First-principles data

At the DFT code (LDA) level, F/3C-SiC(111) (Si face) (remark: counted from the hydrogen-terminated face) shows a change in surface stress (Δf) of 0.142 N/m.

According to HSE (33% exact exchange) defect energies in mass action, SnSe containing 10^19.83 Na atoms/cm³, grown at 700 °C and anion richness 1 (0 = anion-poor, 1 = anion-rich) has a log10 of the hole concentration in cm⁻³ of 20.01, a base-10 logarithm of the compensating charge per cubic centimeter of 16.91, a log10 concentration at the solubility limit (at./cm³) of 20.07 and a μ − μ_sat of -0.0785 eV.

According to r2SCAN+rVV10, the (100) surface of c-Zr3N4 (space group I-43d) has a valence band maximum below the vacuum level of 3.50 eV.

At the HSE06 defect energies in mass action level, MoS2 containing 10^18 P atoms/cm³, grown at 635 °C and anion richness 0.65 (0 = anion-poor, 1 = anion-rich) (remark: in holes, at the solubility limit) shows a common logarithm of the doping limit per cubic centimetre of 16.21.

At the r2SCAN+rVV10 level, alpha-MoHg2O4 shows a magnetic moment of 0.00 μ_B/atom.

At the DFT-PBE level, the Cl–Si(O)–NH–Si–OH dimer system subjected to +1.2% applied strain shows a strain and crowding energy E_strain+crowding of 0.42 eV per dimer and an ionization energy of 5.18 eV.

At the VASP (PBEsol) level, BAs, doped with 10^18.76 cm⁻³ Be, grown at 900 °C with anion share 0.5 shows a log10 of the hole concentration in cm⁻³ of 18.76, an acceptor ionisation energy of 0.0454 eV, a log10 concentration at the solubility limit (at./cm³) of 19.87 and a μ − μ_sat of -0.464 eV.

At the the study of a defect (r2SCAN+rVV10, against HSE06's band edges) level, hydrogen at an interstitial site (H_i) in AgCs2SbBr6 double perovskite (space group #225) shows a defect formation energy for a midgap Fermi level, minimized over the allowed atomic chemical potentials of 1.78 eV and a formation energy of H_i⁺ at the VBM of 1.39 eV.

According to VASP (PBEsol with hybrid band edges), WS2 containing 10^18.5 Ta atoms/cm³, grown at 800 °C and anion richness 1 (0 = anion-poor, 1 = anion-rich) has a log10 of the hole concentration in cm⁻³ of 17.21 and a μ − μ_sat of -0.607 eV.

According to VASP (PBE+U), Ag(100)|ZnO|NiO|ZnO at +0.6% strain has a work function W of 3.76 eV, an E_ord of 51.6 meV and a work of separation per unit area of 0.342 J/m^2.

According to Quantum ESPRESSO (PBE, equivalent core), the H2N–Si–Si(O)–OCH3 surface dimer has a ΔE_B(O 1s) of 0.15 eV and a shift in 2p binding energy of the Si atom on the left of 0.51 eV.

At the VASP (PBE, half hole) level, H–Si–NH–Si–Br dimers at +0.5% strain shows a shift in 2p binding energy of the Si atom on the left of 0.63 eV and a ΔBE(Si 2p, right atom) of 1.32 eV.